DFT results

compound  symmetry  system  theory  remark  result
dissociative electron ionisation of an isolated NbOCl$_2$ molecule into NbOCl⁺, atomic chlorine and 2 outgoing electrons  -  -  PBE0-D3(BJ)//ωB97X-D3(BJ)  not checked against measurements  thermodynamic threshold energy at 0 K 12.71 eV
clean Al(111)  -  surface Al atom (bonded to 7 Al, and to 2 O of the adsorbate; 0.1 Å above the adsorbate-free surface's top heavy atom; one of 2 alike) beside reacted O3 (split into 3 × O (on Al)), at a coverage of 0.91/nm²  r²SCAN on r²SCAN+rVV10 geometries  other products may be lower  ground-state partial charge on Al from Bader analysis 1.35 e; Bader charge of Al with the core hole (hole charge included) 0.44 e
4H-SiC  P6$_3$mc, No. 186  carbon divacancy, both defects at cubic (k) sites of the C sublattice, net magnetic moment 0 μB when the charge is 0 and 1 μB when it is -1  DD-r²SCAN  such barriers missed their lab check, and real ones can be far lower  non-radiative electron-capture barrier by Marcus theory, starting from charge state 0 0.17 eV; non-radiative hole-capture barrier by Marcus theory, starting from charge state -1 2.16 eV
bare Mo(110)  -  ordered monolayer of the sulfonic acid C8H18O3S (R-SO3H → RSO3* + ½ H2, R = octyl), 4.09 molecules per nm², 2 per cell  rev-vdW-DF2  not checked against measurements  reaction energy per molecule relative to the uncoated surface and gas-phase molecules (negative = favorable) -3.07 eV; energy change per unit area on reaction of the gas with the uncoated surface (negative if energy is released) -12.6 eV/nm²; Φ$_{bare}$ 4.84 eV
amorphous In-Ga-Zn-O (In:Ga:Zn = 5:1:3)  -  H atom (of a hydroxyl; nearest O at 1.002 and 1.67 Å; its O has Zn at 2.03 Å (which has 3 O), In at 2.18 Å (5 O), In at 2.36 Å (6 O)) at interstitial H (charge -1; as a hydroxyl; nearest metals Zn at 2.4 Å, In at 2.6 Å, Zn at 2.6 Å, In at 2.7 Å and Zn at 2.9 Å)  LAK on r²SCAN geometries  such values missed their lab check, which had only other elements; a learned potential made the glass; it may ionize in a larger cell; metals trap two of the electrons, and in HSE06 such forms are almost never as stable as charge +1; includes a lasting rearrangement of the glass  ²H quadrupolar coupling constant (C_Q) 0.186 MHz; η$_Q$ 0.07
beta-Si$_3$N$_4$  -  substitutional Ge on the Si site neighboring a N-site vacancy, charge -2, spin 1/2, on the N site with 3 Si at a mean 1.74 Å, about Cs symmetry, nucleus: Si with 3 N at 1.75 to 1.80 Å and 1 Ge at 2.43 Å, 2.43 Å from the atom with the most spin, mean of 2 alike  HSE06  the isotropic part lacks core polarization  ²⁹Si a$_{iso}$ -154 MHz; axial component b of the ²⁹Si hyperfine tensor (A∥ = a + 2b) -10.3 MHz
the gas-phase reaction AlH2(dmap) → AlH(dmap) + H  -  dmap: 1-dimethylamino-2-propoxide  r²SCAN-D4//PBE0-D3(BJ)  not checked against measurements  ΔH$_{rxn}$ at 298 K 353.8 kJ/mol
dissociative (e,2e) reaction of gas-phase GaH$_2$(PH$_3$) leading to neutral GaH(PH$_3$) and the H⁺ ion  -  -  B2GP-PLYP-D3(BJ)//ωB97X-D3(BJ)  not checked against measurements  thermodynamic threshold energy at 0 K 15.45 eV
ion-pair production in the gas phase (e + SiHFClI → SiHClI⁺ + F⁻ + e)  -  -  PBE0-D3(BJ)//ωB97X-D3(BJ)  not checked against measurements  thermodynamic threshold energy at 0 K 10.63 eV
one Ca atom on a defect-free, freestanding hexagonal SiO$_2$ bilayer  -  -  HSE06+rVV10 on r²SCAN+rVV10 geometries  the same calculation in r2SCAN+rVV10 missed its lab check  depth of the deepest binding site below the free-atom energy (positive if bound) 0.01 eV; energy of the transition state for crossing the sheet, with the free atom as zero 1.56 eV
surface-fluorinated bixbyite In$_2$O$_3$(111) (F coverage: 3.4 atoms/nm²)  -  ligand transfer F* + HCl → Cl* + HF, which hands Cl to a top In atom (originally bonded to 3 O and 3 F), 1.78 nm² supercell  transition-state theory on r²SCAN+rVV10  this method missed its lab check on barriers; a barrierless path may exist  log10 of the gas-surface reaction rate per open site in s⁻¹ at 1 Torr and 150 °C, gas phase as the initial state 1.0; log10 of the gas-surface reaction rate per open site in s⁻¹ at 1 Torr and 250 °C, gas phase as the initial state 1.2; log10 of the gas-surface reaction rate per open site in s⁻¹ at 1 Torr and 350 °C, gas phase as the initial state 1.4; log10 of the rate constant (s⁻¹) from the adsorbed state at 150 °C 7.9; log10 of the rate constant (s⁻¹) from the adsorbed state at 250 °C 8.5; log10 of the rate constant (s⁻¹) from the adsorbed state at 350 °C 9.0
amorphous In-Ga-Zn-O (In:Ga:Zn = 2:1:1)  -  O atom (bonded to 2 In and 1 Zn at 1.94 to 2.18 Å), quenched sample no. 5, free of defects  LAK on r²SCAN geometries  such values missed their lab check; a learned potential made the glass; the sign means little, as η is near 1  nuclear quadrupole coupling constant C_Q of ¹⁷O 4.79 MHz
aqueous cleavage of the Si-O bond of SiH2(OH)-OSiH3 (a cluster model of hydrogen silsesquioxane) by water (helped by H3PO4)  -  3 additional explicit H₂O, etchant at 1 mol L⁻¹, associative reaction path  PBE0-D3(BJ)/SMD//B3LYP-D4  this method missed its lab check  Gibbs free energy of the reactant complex relative to the separated reactants at 25 °C 24.1 kJ/mol; ΔG of TS1 for Si-O bond formation at 25 °C with respect to the separate reactants 50.0 kJ/mol; Gibbs free energy change for forming the intermediate adduct from the separated reactants at 25 °C 49.5 kJ/mol; ΔG(TS2, Si–O cleavage + 4 H transfers) vs. separated reactants at 25 °C 64.7 kJ/mol; relative free energy of the product complex (PC) at 25 °C, with the sum of the isolated reactants set to zero 33.5 kJ/mol
the gas-phase dissociative ionization e⁻ + EtCOOH → CH3CHC(O)OH + H⁺ + 2 e⁻  -  parent molecule: propionic acid  B2GP-PLYP-D3(BJ)//ωB97X-D3(BJ)  this method's mean absolute error is over its lab check's limit  thermodynamic threshold energy at 0 K 17.44 eV
Sc-substituted rutile TiO$_2$ (16-f.u. supercell, 2 Sc_Ti, 1 oxygen vacancy)  -  space group P1, lowest-energy configuration sampled, fully relaxed at zero pressure, a ≤ b in the parent rutile frame  r²SCAN+rVV10  not checked against measurements; the rutile cell can't hold a distortion that may lower it  unit-cell edge length a 4.607 Å; unit cell parameter b 4.615 Å; lattice parameter c 2.999 Å; volume per formula unit 31.86 Å^3; max. cell-angle deviation from 90° 1.8 °
the gas-phase dissociative electron attachment e⁻ + AsO2I → AsOI⁻ + O  -  -  B2GP-PLYP-D3(BJ)//ωB97X-D3(BJ)  not checked against measurements  thermodynamic threshold energy at 0 K 1.05 eV
an extra K atom in organosilicate glass (SiCOH) with one methyl group to three Si  -  Fermi level at mid-gap  r2SCAN  not checked against measurements; the glass is a bond-switching model  lowest-energy charge state 1 e
B-doped wurtzite GaN with B on 8.33% of cation sites  -  (0001)-oriented film at 0% biaxial strain, single Ga$_{44}$B$_4$N$_{48}$ special quasirandom structure, lowest unconstrained polarization-switching path found for 48 formula units  HSE06 on r²SCAN+rVV10 geometries  -  computed band gap (at the transition state) 3.34 eV
amorphous In-Zn oxide (In:Zn = 1:3)  -  Zn atom (bonded to 5 O at 1.97 to 2.17 Å), defect-free, quenched sample 1  r²SCAN with semicore states  such values missed their lab check; a learned potential made the glass  ⁶⁷Zn quadrupole coupling C_Q (eQV_zz/h) 14.0 MHz
CoCl2 adsorbed on Co(0001)  -  -  rev-vdW-DF2  -  adsorption zero-point energy difference, adsorbed minus free state 0.03 eV; net charge of the adsorbed species by Bader analysis -0.53 e; adsorption-induced work function change at a coverage of one adsorbate per 0.85 nm² 0.02 eV; highest unscaled harmonic adsorbate frequency ω$_{max}$ 356 cm-1
BAs  F$\bar{4}$3m, No. 216  non-dissociated screw dislocation, Burgers vector 1/2⟨110⟩, line along ⟨110⟩, core structure: shuffle set, in the middle of a six-membered ring, dipole array with cores 17 Å apart  r2SCAN  the same calculation in HSE06 missed its lab check  energy of the highest occupied state above the bulk valence band maximum, for a bulk band gap of 1.4 eV 0.15 eV; lowest unoccupied level relative to the bulk VBM (bulk band gap 1.4 eV) 0.81 eV
one Li atom on a substrate-free 1T-PtS$_2$ single layer with an isolated S vacancy in the upper atomic plane of S  -  at its adsorption site for approach from above  r²SCAN+rVV10  this method missed its lab check  height above the mid-plane of the sheet 2.03 Å
BN  F-43m  As on B's site  HSE06  -  no-phonon line energy for hole trapping by the defect in charge state +1 3.96 eV; relaxation energy for hole capture in charge state +1 1.43 eV; mean phonon energy ħω for hole capture at q = +1 97 meV; Huang–Rhys factor S (lower bound, hole capture, q = +1) 14.8; classical barrier for nonradiative hole capture in charge state +1 1.12 eV; peak photon energy emitted if hole capture by the +1 charge state is radiative 2.53 eV
Al(N(CH$_3$)$_2$)3Br* on Al-terminated Al$_3$Ta(110)  -  -  rev-vdW-DF2  this method missed its lab check  formation energy E$_f$ with respect to solid aluminum and gaseous HBr, CH$_4$, NH$_3$ and H$_2$ 0.70 eV